Formula & Symmetry & Case & Functional & Remark & Surface energy [J/m2] \\
\hline
Rh2B & Pnma & (010) surface, 3.8 Å film & SG4 & doubtful: it includes the strain energy of another functional's geometry & 2.20 \\
FeSc4Te (001) surface & C2/c & film 10.1 angstroms in thickness & LDA & doubtful: it includes the strain energy of another functional's geometry & 1.45 \\
Bi2MnTi4 (100) surface & I4/mcm & film 10.4 angstroms in thickness & PET-OMat-S (machine-learned potential) & - & 1.12 \\
Cd2Th (11-20) surface & P6/mmm & film 5.0 angstroms in thickness & HSE & doubtful: it includes the strain energy of another functional's geometry & 0.94 \\
Ti8C2N (001) surface & C2/m & film 4.5 angstroms in thickness & AM05 & doubtful: it includes the strain energy of another functional's geometry & 2.12 \\
AlPdTi (10-10) surface & P6_3/mmc & film 3.8 angstroms in thickness & HSE & doubtful: it includes the strain energy of another functional's geometry & 2.01 \\
Al2B2P3Sb (11-20) surface & R3m & film 5.5 angstroms in thickness & r²SCAN & - & 0.99 \\
W3Ta (010) surface & Immm & film 4.5 angstroms in thickness & LDA & doubtful: it includes the strain energy of another functional's geometry & 3.58 \\
Ag2SiTe3 & Cmc21 & (010) surface, 3.8 Å film & r²SCAN+D3(BJ)+SOC & doubtful: it includes the strain energy of another functional's geometry & 0.32 \\
Ni3Fr2S4 (110) surface & Fmmm & film 10.1 angstroms in thickness & r²SCAN & - & 0.74 \\
Ni2PdPtFe6 (110) surface & P4mm & film 5.6 angstroms in thickness & HSE & doubtful: it includes the strain energy of another functional's geometry & 1.96 \\
Cu2Ti (10-10) surface & P6/mmm & film 7.3 angstroms in thickness & GGA-PBEsol & - & 2.39 \\